Calculations on a Na interstitial in B1 MgO (charge state +1, free-carrier scattering neglected) with PBEsol (partly with r2SCAN force constants) + T-matrix and Boltzmann transport (remark: the same calculation in r2SCAN missed its lab check on dopants that give free carriers; the defect's scattering is probably a little low; may not be converged in the phonon mesh) yield a κ_lat(300 K) at a defect concentration of 1×10¹⁷ cm⁻³ of 54.2 W m-1 K-1, a κ_lat(300 K) at a defect concentration of 1×10¹⁸ cm⁻³ of 53.5 W m-1 K-1, a phonon contribution to the thermal conductivity at room temperature with 1 × 10¹⁹ defects per cm³ of 49.4 W m-1 K-1, a lattice thermal conductivity (LTC) with 1 × 10^20 defects/cm^3 at room temperature of 34.2 W m-1 K-1 and a lattice thermal conductivity κ_L (300 K, 1e21 defects/cm³) of 15.0 W m-1 K-1.
Calculations on a Fe interstitial in cubic BAs (defect conc. 1E20/cm3, q = +1, 3 unpaired e⁻, excl. free-carrier scattering) with r2SCAN + T-matrix and Boltzmann transport (remark: this method missed its lab check on dopants that give free carriers; leaves out scattering by the defect's spin or reorientation; rough, as its electronic state depends on the k-points) yield a 300 K lattice thermal conductivity with phonon MFPs boundary-limited to 20 nm of 17.1 W m-1 K-1, a 300 K lattice thermal conductivity with phonon MFPs boundary-limited to 100 nm of 40.3 W m-1 K-1 and a 300 K lattice thermal conductivity with phonon MFPs boundary-limited to 1000 nm of 74.6 W m-1 K-1.
With HSE06 (partly with r2SCAN force constants) + T-matrix and Boltzmann transport, we obtain for a Pb atom occupying a Zn lattice site in zincite (ZnO) (neutral charge state, isotropic average) (remark: the same calculation in r2SCAN missed its lab check) a κ_lat(300 K) at a defect concentration of 1×10¹⁷ cm⁻³ of 53.9 W m-1 K-1, a κ_lat(300 K) at a defect concentration of 1×10¹⁸ cm⁻³ of 52.0 W m-1 K-1, a phonon contribution to the thermal conductivity at room temperature with 1 × 10¹⁹ defects per cm³ of 44.2 W m-1 K-1, a lattice thermal conductivity (LTC) with 1 × 10^20 defects/cm^3 at room temperature of 26.9 W m-1 K-1 and a lattice thermal conductivity κ_L (300 K, 1e21 defects/cm³) of 9.59 W m-1 K-1.
With PBEsol (partly with r2SCAN force constants) + T-matrix and Boltzmann transport, we obtain for Pt on Ga's site in zinc-blende GaAs in F-43m (charge +1, no free-carrier scattering, 1e20 defects/cm³) (remark: the same calculation in r2SCAN missed its lab check on dopants that give free carriers; the defect's scattering is probably a little low; rough, as its electronic state depends on the k-points; the force constants are rough; sensitive to a small gap between the defect's levels) a phonon thermal conductivity at room temperature with defect-induced force-constant changes but no mass difference of 14.6 W m-1 K-1.
Calculations on B on Se's site in zinc-blende ZnSe in F-43m (charge -1, 2 unpaired electrons, no free-carrier scattering, 1e20 defects/cm³) with r2SCAN + T-matrix and Boltzmann transport (remark: this method missed its lab check on dopants that give free carriers; leaves out scattering by the defect's spin or reorientation) yield a lattice thermal conductivity at room temperature with defect scattering from the mass difference only of 16.5 W m-1 K-1.
With r2SCAN + T-matrix and Boltzmann transport, we obtain for substitutional K in Si-I (uncharged, unpaired electrons: 1, K shifted off its ideal site) (remark: this method missed its lab check; leaves out scattering by the defect's spin or reorientation; rough, as it's largely extrapolated to long waves; rough, as an atom is too loosely held to be harmonic) a lattice thermal conductivity κ_L (300 K, 1e21 defects/cm³) of 17.2 W m-1 K-1.
With r2SCAN + T-matrix and Boltzmann transport, we obtain for W on Si's site in 4H-SiC in P63mc (4H polytype, quasi-cubic (k) Si site, charge +1, 1 unpaired electron, no free-carrier scattering, averaged over directions) (remark: this method missed its lab check on dopants that give free carriers; the defect's scattering is probably a little low; leaves out scattering by the defect's spin or reorientation; rough, as its electronic state depends on the k-points) a κ_lat(300 K) at a defect concentration of 1×10¹⁷ cm⁻³ of 422 W m-1 K-1, a κ_lat(300 K) at a defect concentration of 1×10¹⁸ cm⁻³ of 383 W m-1 K-1, a phonon contribution to the thermal conductivity at room temperature with 1 × 10¹⁹ defects per cm³ of 272 W m-1 K-1 and a lattice thermal conductivity (LTC) with 1 × 10^20 defects/cm^3 at room temperature of 120 W m-1 K-1.
With PBEsol (partly with r2SCAN force constants) + T-matrix and Boltzmann transport, we obtain for a Pd atom occupying a Ga lattice site in beta-Ga2O3 in C2/m (octahedral Ga site, +1 charge state, phonon-carrier scattering neglected, defect concentration 1×10²⁰ cm⁻³, lattice parameters b < c < a) (remark: the same calculation in r2SCAN missed its lab check on dopants that give free carriers; the defect's scattering is probably a little low) a lattice contribution to the thermal conductivity parallel to a at room temperature of 12.1 W m-1 K-1, a κ_L along b at room temperature of 20.0 W m-1 K-1 and a lattice thermal conductivity perpendicular to the ab plane at room temperature of 15.9 W m-1 K-1.
Calculations on a Sr atom occupying an In lattice site in Ga1 In1 O4 Zn1 in R3m (modeled as ordered, q = -1 defects at 1E20/cm³, no phonon scattering by electrons or holes) with HSE06 (partly with r2SCAN force constants) + T-matrix and Boltzmann transport (remark: the same calculation in r2SCAN missed its lab check on dopants that give free carriers; the defect's scattering is probably a little low; the real, disordered material conducts heat much less well) yield a κ_lat perpendicular to c at room temperature of 26.1 W m-1 K-1 and a phonon thermal conductivity parallel to the c-axis at room temperature of 17.0 W m-1 K-1.
With PBEsol (partly with r2SCAN force constants) + T-matrix and Boltzmann transport, we obtain for a P atom occupying a Si lattice site in beta-Si3N4 (1×10²⁰ cm⁻³ defects in the -3 charge state, P displaced on relaxation into an interstitial–vacancy-like pair, without phonon–carrier scattering) (remark: the same calculation in r2SCAN missed its lab check on dopants that give free carriers; the defect's scattering is probably a little low; may not be converged in the phonon mesh; this method makes the pure crystal's conductivity far too high) a κ_lat perpendicular to c at room temperature of 55.8 W m-1 K-1 and a phonon thermal conductivity parallel to the c-axis at room temperature of 89.9 W m-1 K-1.
Calculations on a Pb atom occupying a Ga lattice site in wurtzite GaN (charge state -1, free-carrier scattering neglected, directionally averaged) with r2SCAN + T-matrix and Boltzmann transport (remark: this method missed its lab check on dopants that give free carriers; the defect's scattering is probably a little low) yield a κ_lat(300 K) at a defect concentration of 1×10¹⁷ cm⁻³ of 238 W m-1 K-1, a κ_lat(300 K) at a defect concentration of 1×10¹⁸ cm⁻³ of 222 W m-1 K-1, a phonon contribution to the thermal conductivity at room temperature with 1 × 10¹⁹ defects per cm³ of 170 W m-1 K-1 and a lattice thermal conductivity (LTC) with 1 × 10^20 defects/cm^3 at room temperature of 75.0 W m-1 K-1.
Calculations on interstitial Ti in BN in F-43m (neutral, 1e20 defects/cm³) with r2SCAN + T-matrix and Boltzmann transport (remark: this method missed its lab check) yield a κ_L (300 K, massless defect, IFC perturbation only) of 333 W m-1 K-1.